First-principles data

* GaSb-I, P = 2 GPa: WC (remark: doubtful: the gap is so narrow that the bands may be inverted) electron band mass 0.01 m₀; vs experiment: GaSb (F-43m) at ambient pressure: electron mass = 0.04 m_e (298 K, Γ valley)
* CuAu-ordered GaAlN<sub>2</sub>, (001) plane strained biaxially by +0.8%: GW (G0W0 from PBE) calculated minimum vertical band gap 4.268 eV
* zinc-blende AlP: DFT-PBEsol volume 20.4 Å^3/atom
* tetragonal Hf<sub>2</sub>TiZrN<sub>4</sub> (space group #119): PET-MAD-S 1.6 (machine-learned potential) C<sub>44</sub> 96.17 GPa, ν<sub>H</sub> 0.251, speed of sound (longitudinal, polycrystalline) 6.326 km s⁻¹, isotropic aggregate V<sub>S</sub> 3.646 km s⁻¹, elastic Debye temperature θ<sub>D</sub> 536.7 K